DFT results

Q: What does HSE06 give for Nb on Zr's site next to interstitial O in monoclinic ZrO2 (P21/c) (in its lowest form at each charge) (remark: not checked against measurements)?
A: The P_min (q = -1, E_F at VBM), lowest principal value of the elastic dipole tensor P_ij (P > 0 for expansion) is -8.5 eV, the middle of the three eigenvalues of the elastic dipole P, charge state q = -1, Fermi level pinned at the VBM, P > 0 for expansion is -3.9 eV and the most positive principal value of the elastic dipole tensor for charge state -1, Fermi level pinned at the VBM (positive for an expansive defect) is 2.0 eV.

Task: estimate the r²SCAN result for the point defect Cu_{Zn} in zinc telluride (in its lowest form at each charge) (remark: not checked against measurements).
Answer: P_min (q = 0), lowest principal value of the elastic dipole tensor P_ij (P > 0 for expansion) -4.3 eV, middle principal value of the elastic dipole tensor P_ij at q = 0 (positive = expands the crystal) -1.4 eV and highest principal component of the elastic dipole tensor, P_max (charge state 0, positive for expansion of the host) -1.4 eV

Q: What does r²SCAN give for the C_{As}-Te_{As} associate in gallium monoarsenide (in its lowest form at each charge)?
A: The P_min (q = 0), lowest principal value of the elastic dipole tensor P_ij (P > 0 for expansion) is -7.1 eV, the middle principal value of the elastic dipole tensor P_ij at q = 0 (positive = expands the crystal) is -7.0 eV and the highest principal component of the elastic dipole tensor, P_max (charge state 0, positive for expansion of the host) is -5.7 eV.

Q: What does HSE06 give for interstitial Co in HfSiO4 (I41/amd) (in the lowest form on its migration path) (remark: a rival form or path lies close; the supercell may bias an open shell's anisotropy; not checked against measurements)?
A: The P_min (q = 0), lowest principal value of the elastic dipole tensor P_ij (P > 0 for expansion) is 5.3 eV, the middle principal value of the elastic dipole tensor P_ij at q = 0 (positive = expands the crystal) is 8.8 eV and the highest principal component of the elastic dipole tensor, P_max (charge state 0, positive for expansion of the host) is 15.8 eV.

Q: What does r²SCAN give for interstitial Cl in cubic Sc2O3 (Ia-3) (in the lowest form on its migration path) (remark: a rival form or path lies close; not checked against measurements)?
A: The P_min (q = +1, E_F at VBM), lowest principal value of the elastic dipole tensor P_ij (P > 0 for expansion) is 13.9 eV, the middle of the three eigenvalues of the elastic dipole P, charge state q = +1, Fermi level pinned at the VBM, P > 0 for expansion is 21.4 eV and the most positive principal value of the elastic dipole tensor for charge state +1, Fermi level pinned at the VBM (positive for an expansive defect) is 31.7 eV.

Task: estimate the HSE06 result for a vacancy of Si next to interstitial H in α-quartz SiO2 (P3221) (in its lowest form at each charge) (remark: the supercell may bias an open shell's anisotropy; depends on the cell's size; not checked against measurements).
Answer: P_min (q = +1, E_F at VBM), lowest principal value of the elastic dipole tensor P_ij (P > 0 for expansion) -28.1 eV, middle of the three eigenvalues of the elastic dipole P, charge state q = +1, Fermi level pinned at the VBM, P > 0 for expansion -0.2 eV and most positive principal value of the elastic dipole tensor for charge state +1, Fermi level pinned at the VBM (positive for an expansive defect) 9.3 eV

Q: What does HSE06 give for the Mg_{Hf}-W_{Hf} associate in monoclinic hafnium dioxide (in its lowest form at each charge) (remark: the supercell may bias an open shell's anisotropy; not checked against measurements)?
A: The P_min (q = -2, E_F at VBM), lowest principal value of the elastic dipole tensor P_ij (P > 0 for expansion) is -7.2 eV, the middle of the three eigenvalues of the elastic dipole P, charge state q = -2, Fermi level pinned at the VBM, P > 0 for expansion is -4.8 eV and the most positive principal value of the elastic dipole tensor for charge state -2, Fermi level pinned at the VBM (positive for an expansive defect) is 3.4 eV.

Task: estimate the DD-r2SCAN result for the Se_{Si}-Te_{Si} associate in elemental silicon (in its lowest form at each charge).
Answer: P_min (q = +2, E_F at VBM), lowest principal value of the elastic dipole tensor P_ij (P > 0 for expansion) 7.8 eV, middle of the three eigenvalues of the elastic dipole P, charge state q = +2, Fermi level pinned at the VBM, P > 0 for expansion 7.8 eV and most positive principal value of the elastic dipole tensor for charge state +2, Fermi level pinned at the VBM (positive for an expansive defect) 18.9 eV

Q: What does DD-r2SCAN give for the Ge_{Al}-v_{Al} associate in alpha-aluminium oxide (in its lowest form at each charge) (remark: the spin is unsure; the supercell may bias an open shell's anisotropy; not checked against measurements)?
A: The P_min (q = 0), lowest principal value of the elastic dipole tensor P_ij (P > 0 for expansion) is 4.1 eV, the middle principal value of the elastic dipole tensor P_ij at q = 0 (positive = expands the crystal) is 6.5 eV and the highest principal component of the elastic dipole tensor, P_max (charge state 0, positive for expansion of the host) is 9.6 eV.

Q: What does HSE06 give for Mg on Si's site next to O on C's site in 4H-SiC (P63mc) (in its lowest form at each charge) (remark: not checked against measurements)?
A: The P_min (q = 0), lowest principal value of the elastic dipole tensor P_ij (P > 0 for expansion) is 3.9 eV, the middle principal value of the elastic dipole tensor P_ij at q = 0 (positive = expands the crystal) is 6.6 eV and the highest principal component of the elastic dipole tensor, P_max (charge state 0, positive for expansion of the host) is 7.9 eV.

Q: What does r²SCAN give for the point defect Au_{i} in cubic yttrium(III) oxide (in the lowest form on its migration path) (remark: not checked against measurements)?
A: The P_min (q = +1, E_F at VBM), lowest principal value of the elastic dipole tensor P_ij (P > 0 for expansion) is 7.1 eV, the middle of the three eigenvalues of the elastic dipole P, charge state q = +1, Fermi level pinned at the VBM, P > 0 for expansion is 16.2 eV and the most positive principal value of the elastic dipole tensor for charge state +1, Fermi level pinned at the VBM (positive for an expansive defect) is 20.1 eV.

Task: estimate the r²SCAN result for the point defect S_{i} in rhombohedral lanthanum aluminum oxide (in the lowest form on its migration path) (remark: rough, as the host's stress is far from linear; a rival form or path lies close; not checked against measurements).
Answer: P_min (q = +2, E_F at VBM), lowest principal value of the elastic dipole tensor P_ij (P > 0 for expansion) 20.8 eV, middle of the three eigenvalues of the elastic dipole P, charge state q = +2, Fermi level pinned at the VBM, P > 0 for expansion 22.2 eV and most positive principal value of the elastic dipole tensor for charge state +2, Fermi level pinned at the VBM (positive for an expansive defect) 39.3 eV

Q: What does HSE06 give for the Be_{B}-H_{i} associate in boron nitride (F-43m, No. 216) (in its lowest form at each charge) (remark: not checked against measurements)?
A: The P_min (q = 0), lowest principal value of the elastic dipole tensor P_ij (P > 0 for expansion) is 7.7 eV, the middle principal value of the elastic dipole tensor P_ij at q = 0 (positive = expands the crystal) is 13.1 eV and the highest principal component of the elastic dipole tensor, P_max (charge state 0, positive for expansion of the host) is 17.6 eV.

Q: What does HSE06 give for the Sn_{Zn}-v_{Zn} associate in zinc monoxide (in its lowest form at each charge) (remark: not checked against measurements)?
A: The P_min (q = 0), lowest principal value of the elastic dipole tensor P_ij (P > 0 for expansion) is 1.8 eV, the middle principal value of the elastic dipole tensor P_ij at q = 0 (positive = expands the crystal) is 9.6 eV and the highest principal component of the elastic dipole tensor, P_max (charge state 0, positive for expansion of the host) is 10.4 eV.

Task: estimate the DD-r2SCAN result for the Sc_{Ga}-F_{i} associate in gallium mononitride (in its lowest form at each charge) (remark: not checked against measurements).
Answer: P_min (q = -1, E_F at VBM), lowest principal value of the elastic dipole tensor P_ij (P > 0 for expansion) 17.1 eV, middle of the three eigenvalues of the elastic dipole P, charge state q = -1, Fermi level pinned at the VBM, P > 0 for expansion 17.6 eV and most positive principal value of the elastic dipole tensor for charge state -1, Fermi level pinned at the VBM (positive for an expansive defect) 18.0 eV

Q: What does r²SCAN give for a vacancy of Ga next to interstitial H in zinc-blende GaSb (F-43m) (in its lowest form at each charge) (remark: not checked against measurements)?
A: The P_min (q = -2, E_F at VBM), lowest principal value of the elastic dipole tensor P_ij (P > 0 for expansion) is -5.0 eV, the middle of the three eigenvalues of the elastic dipole P, charge state q = -2, Fermi level pinned at the VBM, P > 0 for expansion is -3.5 eV and the most positive principal value of the elastic dipole tensor for charge state -2, Fermi level pinned at the VBM (positive for an expansive defect) is -3.5 eV.

Task: estimate the HSE06 result for the S_{O}-v_{O} associate in magnesium monoxide (in the lowest form on its migration path) (remark: not checked against measurements).
Answer: P_min (q = +2, E_F at VBM), lowest principal value of the elastic dipole tensor P_ij (P > 0 for expansion) 19.3 eV, middle of the three eigenvalues of the elastic dipole P, charge state q = +2, Fermi level pinned at the VBM, P > 0 for expansion 24.0 eV and most positive principal value of the elastic dipole tensor for charge state +2, Fermi level pinned at the VBM (positive for an expansive defect) 26.5 eV

Task: estimate the HSE06 result for Zr on Sn's site next to a vacancy of Sn in rutile SnO2 (P42/mnm) (in the lowest form on its migration path) (remark: not checked against measurements).
Answer: P_min (q = -4, E_F at VBM), lowest principal value of the elastic dipole tensor P_ij (P > 0 for expansion) 15.8 eV, middle of the three eigenvalues of the elastic dipole P, charge state q = -4, Fermi level pinned at the VBM, P > 0 for expansion 20.2 eV and most positive principal value of the elastic dipole tensor for charge state -4, Fermi level pinned at the VBM (positive for an expansive defect) 21.2 eV

Q: What does HSE06 give for S on O's site next to Zn on Ga's site in β-Ga2O3 (C2/m) (in its lowest form at each charge) (remark: not checked against measurements)?
A: The P_min (q = +3, E_F at VBM), lowest principal value of the elastic dipole tensor P_ij (P > 0 for expansion) is 12.4 eV, the middle of the three eigenvalues of the elastic dipole P, charge state q = +3, Fermi level pinned at the VBM, P > 0 for expansion is 22.6 eV and the most positive principal value of the elastic dipole tensor for charge state +3, Fermi level pinned at the VBM (positive for an expansive defect) is 39.1 eV.

Q: What does HSE06 give for the Bi_{Ge}-C_{Ge} associate in germanium (in its lowest form at each charge)?
A: The P_min (q = 0), lowest principal value of the elastic dipole tensor P_ij (P > 0 for expansion) is -6.9 eV, the middle principal value of the elastic dipole tensor P_ij at q = 0 (positive = expands the crystal) is -6.9 eV and the highest principal component of the elastic dipole tensor, P_max (charge state 0, positive for expansion of the host) is 3.6 eV.

Task: estimate the r²SCAN result for the As_{B}-Be_{B} associate in cubic boron monoarsenide (in its lowest form at each charge) (remark: not checked against measurements).
Answer: P_min (q = +1, E_F at VBM), lowest principal value of the elastic dipole tensor P_ij (P > 0 for expansion) 18.5 eV, middle of the three eigenvalues of the elastic dipole P, charge state q = +1, Fermi level pinned at the VBM, P > 0 for expansion 19.9 eV and most positive principal value of the elastic dipole tensor for charge state +1, Fermi level pinned at the VBM (positive for an expansive defect) 20.3 eV

Q: What does DD-r2SCAN give for the Ga_{In}-N_{O} associate in cubic indium sesquioxide (in its lowest form at each charge) (remark: the supercell may bias an open shell's anisotropy; not checked against measurements)?
A: The P_min (q = 0), lowest principal value of the elastic dipole tensor P_ij (P > 0 for expansion) is -8.4 eV, the middle principal value of the elastic dipole tensor P_ij at q = 0 (positive = expands the crystal) is -7.2 eV and the highest principal component of the elastic dipole tensor, P_max (charge state 0, positive for expansion of the host) is -3.9 eV.

Q: What does DD-r2SCAN give for the point defect Ag_{Ga} in CuAu-type In0.5Ga0.5As (an ordered alloy, in its lowest form at each charge) (remark: the spin is unsure; not checked against measurements)?
A: The P_min (q = 0), lowest principal value of the elastic dipole tensor P_ij (P > 0 for expansion) is -3.9 eV, the middle principal value of the elastic dipole tensor P_ij at q = 0 (positive = expands the crystal) is 4.7 eV and the highest principal component of the elastic dipole tensor, P_max (charge state 0, positive for expansion of the host) is 4.7 eV.

Task: estimate the DD-r2SCAN result for the Y_{La}-Y_{La} associate in hexagonal lanthanum(III) oxide (in its lowest form at each charge) (remark: the supercell may bias an open shell's anisotropy; not checked against measurements).
Answer: P_min (q = +1, E_F at VBM), lowest principal value of the elastic dipole tensor P_ij (P > 0 for expansion) -13.0 eV, middle of the three eigenvalues of the elastic dipole P, charge state q = +1, Fermi level pinned at the VBM, P > 0 for expansion -8.4 eV and most positive principal value of the elastic dipole tensor for charge state +1, Fermi level pinned at the VBM (positive for an expansive defect) -6.5 eV

Task: estimate the r²SCAN result for the point defect Ta_{In} in indium monophosphide (in its lowest form at each charge).
Answer: P_min (q = +1, E_F at VBM), lowest principal value of the elastic dipole tensor P_ij (P > 0 for expansion) -2.1 eV, middle of the three eigenvalues of the elastic dipole P, charge state q = +1, Fermi level pinned at the VBM, P > 0 for expansion -0.9 eV and most positive principal value of the elastic dipole tensor for charge state +1, Fermi level pinned at the VBM (positive for an expansive defect) -0.9 eV

Task: estimate the r²SCAN result for the point defect Ar_{i} in cuprite (dicopper oxide) (in the lowest form on its migration path) (remark: depends on the cell's size; not checked against measurements).
Answer: P_min (q = 0), lowest principal value of the elastic dipole tensor P_ij (P > 0 for expansion) 15.6 eV, middle principal value of the elastic dipole tensor P_ij at q = 0 (positive = expands the crystal) 16.8 eV and highest principal component of the elastic dipole tensor, P_max (charge state 0, positive for expansion of the host) 18.3 eV

Task: estimate the HSE06 result for the point defect v_{Si} in sinoite (disilicon dinitride oxide) (in its lowest form at each charge) (remark: a doubtful state; the supercell may bias an open shell's anisotropy; not checked against measurements).
Answer: P_min (q = +1, E_F at VBM), lowest principal value of the elastic dipole tensor P_ij (P > 0 for expansion) -26.9 eV, middle of the three eigenvalues of the elastic dipole P, charge state q = +1, Fermi level pinned at the VBM, P > 0 for expansion -7.9 eV and most positive principal value of the elastic dipole tensor for charge state +1, Fermi level pinned at the VBM (positive for an expansive defect) 9.3 eV